At the DD-PBE0 on HSE06 geometries level, the point defect Ru_Zr in baddeleyite (ZrO2) (charge -3, spin 1/2, about C1 symmetry, nucleus: Zr with 7 O at 1.98 to 2.30 Å, 3.65 Å from the atom with the most spin) (remark: hardly checked against measurements for such a metal; this charge is never the stable one; the isotropic part is numerically unsure by about 3 MHz; the isotropic part lacks core polarization) shows an a_iso(⁹¹Zr) of 2.69 MHz.
At the DD-PBE0 on HSE06 geometries level, the point defect S_O in ordered Hf0.5Zr0.5O2 in Pc (polar orthorhombic phase, Hf and Zr in alternate (001) planes, charge -1, spin 1/2, on the O site with 1 Hf and 2 Zr at a mean 2.11 Å, about C1 symmetry, nucleus: Zr with 7 O at 2.09 to 2.22 Å, 3.19 Å from the atom with the most spin) (remark: hardly checked against measurements for such a metal; much of the isotropic part may be the PAW potential's error; the isotropic part is numerically unsure by about 3 MHz; the orbital term is left out, and may be large; the isotropic part lacks core polarization) shows an a_iso(⁹¹Zr) of 37.1 MHz.